Simulation summary

NH$_3$* → NH$_2$* + H* on Ru(0001) precovered with 1.3 hfac nm⁻², 1.59 nm² cell, hfac: hexafluoroacetylacetonate; harmonic transition-state theory on RPBE//rev-vdW-DF2 (remark: any barrier to entering the layer is left out); log₁₀ of the reaction probability per gas-surface collision at 300 °C, without blocking by the layer -7.4
reaction MoCp(CO)2(NO)* → Mo(cyclo[CCHCHCHCH])(CO)2(NO)* + H* on Mo(110) precovered with 9.1 CO per nm², 1.75 nm² cell; harmonic transition-state theory on optB88-vdW//rev-vdW-DF2 (remark: the same calculation in rev-vdW-DF2 missed its lab check on clean surfaces' barriers; the barrier may be too high, as the path starts above the reactants' lowest state; the layer rearranges into a higher form than its reference, and a lower one may exist; any barrier to entering the layer is left out; may be too fast, as any rise to the separated fragments isn't counted); log₁₀ of the reaction probability per gas-surface collision at 300 °C, without blocking by the layer 0.0